Calculated properties

Al₃CuLu₂ (space group R3̄m), (022̄1) face | r²SCAN | work function 3.7 eV
Hf2GeB2 (space group P63/mmc), (10-10) surface | r²SCAN | work function 3.9 eV